## orthorhombic MnOTe (Imm2), +1% equibiaxial strain in (001)
MACE-MPA-0 (machine-learned potential) results
average volume per atom: 24.1 Å³/atom

## Ni2RuCuAl2 (P-4m2)
PBEsol results
average volume per atom: 14.8 Å³/atom

## wurtzite SiGe, +2.4% equibiaxial strain in (10-10)
PW91 results
average volume per atom: 22.8 Å³/atom

## rhombohedral Al<sub>2</sub>GaIn<sub>2</sub>Sb<sub>5</sub> (R3m), +1% axial strain in the [1-100] direction
PBE+D3 results
average volume per atom: 32.5 Å³/atom